Calculated properties

According to r²SCAN+rVV10, a w-GaN(0001) capacitor with NbO2-terminated SrNbO3(001) electrodes under short-circuit boundary conditions (8 cation planes thick, cubic perovskite SrNbO3 strained to fit the film, single domain, at the interface that the polarization points toward) (remark: not checked against measurements; an interface reacted; the film reconstructed here) has an areal density of contacts from the film's N to the electrode's Nb of 2.5 per nm², a shortest length of contacts from the film's N to the electrode's Nb of 1.80 Å, a mean length of contacts from the film's N to the electrode's Nb of 1.88 Å, an areal density of contacts from the film's Ga to the electrode's Nb of 8.9 per nm², a shortest length of contacts from the film's Ga to the electrode's Nb of 2.69 Å and a mean length of contacts from the film's Ga to the electrode's Nb of 2.96 Å.